DFT results

the SnS-type GeSe monolayer (at -2% strain along the zigzag axis with the other axis held, in a form with the cell's two metals shifted opposite ways, on the polar form's lattice) was studied in r²SCAN (remark: not checked against measurements; the gap closes away from the polar form, so it's sensitive to the k-mesh), where its energy relative to the polar phase equals 242.07 meV per 4-atom cell.
Within r2SCAN + Boltzmann transport with a constant mean free path, orthorhombic Pt-Sn compound PtSn₄ (Ccce, orthorhombic) (r2SCAN structure, axes c < a < b) (remark: this method missed its lab check; the bands' parts of the mean Hall coefficient nearly cancel, so unequal scattering could change even its sign) is found to have a 1/(e·abs(mean RH)) at 295 K of 2.50 ×10²² cm⁻³ and a Hall mobility per nanometre of carrier mean free path (T = 295 K) of 0.994 cm²/(V s).
Within CCSD(T)//ωB97X-D3(BJ), the gas-phase dissociative electron attachment e⁻ + 4-NCC6H4NH2 → C7H4N⁻ (SMILES N#Cc1cc[c]cc1) + NH2 (parent molecule: 4-aminobenzonitrile) (remark: not checked against measurements) is found to have a thermodynamic threshold energy at 0 K of 2.69 eV.
Within harmonic transition-state theory on r2SCAN+rVV10//rev-vdW-DF2, the reaction Pt(CH3)3* → Pt(CH3)2* + CH3* on Si-terminated PtSi(011) (axes b < a < c) (remark: the same calculation in rev-vdW-DF2 missed its lab check on barriers; a pose with a barely broken bond is lower; no saddle was found on the path) is found to have a log10 kb (s⁻¹ per site, unit coverages) at 300 °C of -2.8.